First-principles data

Compound & System & Method & Remark & Result \\
\hline
Mo substituting for Al at the Σ5 (310)[001] symmetric tilt grain boundary in NiAl with the CsCl structure & substituting on the most open Al site, one solute atom per 0.78 nm² & r2SCAN meta-GGA & not checked against measurements & bulk-to-segregation-site energy difference for the solute, substitutional in bulk NiAl as reference (negative = exothermic segregation) -0.45 eV \\
Cl substituting for Ni at the coincidence interface of NiAl(110) with O-terminated α-quartz SiO2(0001) & substituting for Ni 0.4 Å from the interface plane, one solute atom per 1.74 nm², matched at 15:8 surface cells, rotated by 30°, SiO2 strained by 2.9% and 0.8% & r2SCAN meta-GGA & not checked against measurements; an idealized interface, with no sites tried inside the SiO2; the partner has distorted; the solute relaxes over 1 Å off that site & bulk-to-segregation-site energy difference for the solute, substitutional in bulk NiAl as reference (negative = exothermic segregation) -5.57 eV \\
Cl substituting for Ni at the metastable form of the coincidence interface of NiAl(110) with N-terminated wurtzite AlN(000-1) & one solute atom per 0.93 nm², matched at 8:11 surface cells, rotated by 12.4°, AlN strained by 3.7% and -2.7% & r2SCAN meta-GGA & not checked against measurements; an idealized interface, with no sites tried inside the AlN; the clean interface may be only metastable; the solute relaxes over 1 Å off that site & energy of the solute at its most stable segregation site minus that on a substitutional site in bulk NiAl -3.52 eV \\